crystal	symmetry	system	theory	median free path (heat carriers) [nm]	median speed (heat carriers) [km/s]	median lifetime (heat carriers) [ps]
Sr4Se3S	R-3m, rhombohedral	temperature: 600 K	r²SCAN+rVV10	15	2.2	7.1
Nd3Si2O8Cl	C2/c, monoclinic	temperature: 600 K	DFT-r2SCAN	3.0	2.4	1.4
B2 FeCo	Pm-3m, cubic	temperature: 600 K	DFT-r2SCAN	26	3.0	7.6
MgHgSe2	Pmn2_1, orthorhombic	temperature: 300 K	r²SCAN+rVV10	7.1	1.5	4.1
CuRhSiS4	Imma, orthorhombic	temperature: 600 K	DFT-r2SCAN	66	3.5	17
Cu3NbSe2S2	Cmm2, orthorhombic	temperature: 300 K	DFT-r2SCAN	78	2.1	33
Cu3VSeS3	R3m	at 600 K	DFT-r2SCAN	56	2.2	21
SrCo2O4	P2_1/m, monoclinic	temperature: 300 K	r²SCAN+U	54	3.7	14